Computed values

At the PBEsol on r²SCAN+rVV10 geometries level, a vacuum-separated HfO$_{2}$ (111) slab containing 5 cation planes and constructed from the cubic structure (space group Fm-3m) (at -3% biaxial strain, bare, held to its symmetry) (remark: not checked against measurements) shows an energy of the equally strained crystal that it was cut from relative to the bulk monoclinic (P21/c) phase without strain of 264.1 meV per cation. According to HSE06-D3//r²SCAN+rVV10, borazine adsorbed on α-cristobalite SiO2(101) with 4.9 single silanols per nm² (coverage 0.61 per nm², intact) (remark: the same calculation in r2SCAN+rVV10 missed its lab check) has an adsorption energy (negative if bound) of -0.60 eV. According to harmonic transition-state theory on optB88-vdW//rev-vdW-DF2, the reaction RhCl3* → RhCl2* + Cl* on Si-terminated MnP-type RhSi(011) (axes b < a < c) precovered with 3.8 N(CH3)2 per nm² (cell cross-section 1.58 nm^2) (remark: the same calculation in rev-vdW-DF2 missed its lab check on clean surfaces' barriers; the layer rearranges into a higher form than its reference, and a lower one may exist; an adsorbed state may be short-lived; it may split as it lands; may be too fast, as any rise to the separated fragments isn't counted) has a log10 of the forward rate constant in s⁻¹ (200 °C) of 10.5, a log10 of the forward rate constant in s⁻¹ (300 °C) of 10.9 and a log10 of the forward rate constant in s⁻¹ (400 °C) of 11.1. According to HSE06 (relaxed in HSE06), interstitial H in amorphous In-Ga oxide (In:Ga = 3:1) (180-atom sample no. 5) (remark: a learned potential made the glass; the activation energy is too high, to judge by measurements; the highest saddle's energy is only estimated) has a long-range migration barrier from the deepest site (charge +1) of 1.59 eV. According to rev-vdW-DF2//r²SCAN+rVV10, the reaction HfCp2Cl2 → Hf(C5H5)2Cl* + Cl* (HfCp2Cl2 = dichlorobis(cyclopentadienyl)hafnium) on amorphous Al2O3 with 7.2 OH per nm² (1.11 nm² cell) (remark: r2SCAN+rVV10 missed its lab check on barriers; one patch of a glass that a learned potential made; the slab has a lower form) has an activation barrier (from the adsorbed state) of 0.17 eV and a transition-state energy (relative to the separated reactants) of -1.03 eV. At the harmonic transition-state theory on r²SCAN+rVV10//rev-vdW-DF2 level, the surface reaction Al(CH$_{3}$)$_{3}$* + TiCl$_{4}$* ⟶ Al(CH$_{3}$)$_{3}$Cl* + TiCl$_{3}$* on the Al-terminated Al$_{3}$Ti(110) slab (remark: the same calculation in rev-vdW-DF2 missed its lab check on barriers; further bonds break past the saddle) shows a log10 of the forward rate constant in s⁻¹ (200 °C, per site at unit coverages) of -1.7, a log10 of the forward rate constant in s⁻¹ (300 °C, per site at unit coverages) of 1.0 and a log10 of the forward rate constant in s⁻¹ (400 °C, per site at unit coverages) of 3.0. At the optB86b-vdW level, a stack of α-In2Se3-type Ga2Se3 (fourfold side down), α-In2Se3-type Ga2Se3 (fourfold side down) and α-In2Se3-type Ga2Se3 (fourfold side up) (bottom to top) in AbBcA BcCaB CbAaC stacking (stacking order: bottom → top, anions: uppercase) (remark: not checked against measurements; rough, as the gap is nearly or fully closed) shows a computed band gap of 0.06 eV. At the HSE06 level, an interstitial H atom in cubic BAs (global-minimum configuration found for each charge state) (remark: not checked against measurements) shows a transition level above valence band (0/-1) of 0.96 eV, a pressure coefficient of the transition level's height above the valence band (0/-1) of -14 meV/GPa and a pressure coefficient of the transition level's depth below the conduction band (0/-1) of 8 meV/GPa. According to r²SCAN+rVV10, the reaction NH2* + Hthd → thd* + NH3 (Hthd = 2,2,6,6-tetramethyl-3,5-heptanedione (enol)) on NH$_{2}$/NH-terminated amorphous Si$_{3}$N$_{4}$ (4.3 NH$_{2}$/nm², 4.3 NH/nm²) (simulation cell cross-section 2.33 nm²) (remark: one patch of a glass that a learned potential made; the slab has a lower form) has a Bader charge of the reacting Si atom at the transition state of 3.16 e, a Bader charge of the reacting N atom at the transition state of -1.50 e and a Bader charge of the reacting H atom at the transition state of 0.49 e. According to r2SCAN, an O atom (bonded to 4 In; 3.00 Å from the defect) at interstitial H (charge +1; as a hydroxyl; nearest metals In at 2.9 Å, In at 2.9 Å, In at 2.9 Å, In at 3.1 Å and In at 3.1 Å) in In$_{2}$O$_{3}$ (amorphous) (remark: not checked against measurements; a learned potential made the glass; without the cell's charged background, about 0.2 eV higher per unit of positive charge; with the core hole its sign may differ) has an initial-state O 1s binding-energy shift (relative to its element's mean in the defect-free film) of 0.13 eV and an initial-state O 1s binding-energy shift (relative to the same atom without the defect) of -0.16 eV. At the r²SCAN+rVV10 level, a single Cu adatom on Mo(110) with Ag in a quarter of its top layer (remark: the added element's arrangement is assumed) shows an energy change on exchange with a surface atom of -0.598 eV. At the ωB97M-V/C-PCM//B3LYP-D4 level, the H$_{3}$PO$_{4}$-assisted Si-N hydrolysis step in aqueous etching of SiCN (modeled by the Si(CH$_{3}$)(NH$_{2}$)$_{2}$-NHSiH$_{3}$ cluster) (3 extra explicit H2O, [etchant] = 1 M, associative alternative to the lowest pathway found) (remark: this method missed its lab check; ωB97M-V's Si-N barriers are far below those from measured etch rates) shows a Gibbs energy barrier at 25 °C (largest rise from the reactants or any minimum reached first) of 62.9 kJ/mol. At the harmonic transition-state theory on optB88-vdW//rev-vdW-DF2 level, the reaction Ru(acac)3* → Ru(CH3C(O)CHC(CH2)O)(acac)2* + H* on Ru(10-11) (acac: acetylacetonate) (remark: the same calculation in rev-vdW-DF2 missed its lab check on barriers; close to its periodic image, so may depend on the cell's size; the barrier may be far too high, as the path may not begin at the reactant's lowest pose) shows a log10 of the forward rate constant in s⁻¹ (200 °C) of 9.0, a log10 of the forward rate constant in s⁻¹ (300 °C) of 9.7, a log10 of the forward rate constant in s⁻¹ (400 °C) of 10.3 and a log10 of the backward rate constant in s⁻¹ (300 °C, per site at unit coverages) of 3.6. At the HSE06 on r²SCAN geometries level, an O atom (bonded to 1 In, 1 Ga and 1 Zn; 1.81 Å from the defect) at interstitial H (charge -1; as a hydroxyl; nearest metals Ga at 2.6 Å, Zn at 2.6 Å, Zn at 2.7 Å, In at 3.0 Å and Ga at 3.2 Å) in amorphous InGaZnO4 (remark: such values missed their lab check; a learned potential made the glass; it may ionize in a larger cell; metals trap two of the electrons, and in HSE06 such forms are almost never as stable as charge +1; includes a lasting rearrangement of the glass) shows a quadrupole coupling C_Q of ¹⁷O of 4.22 MHz. At the harmonic transition-state theory on RPBE//rev-vdW-DF2 level, the reaction SiF(CH3)3* → SiF(CH3)2* + CH3* on Ir(111) shows a log10 of the backward rate constant in s⁻¹ (300 °C, per site at unit coverages) of -4.1 and a log10 of the reaction probability per collision from the gas (300 °C) of -19.6. At the ωB97M-V//ωB97X-D3(BJ) level, gaseous NMe3 (name: trimethylamine) shows a change in the cation's energy on relaxing from the neutral's geometry of -0.68 eV.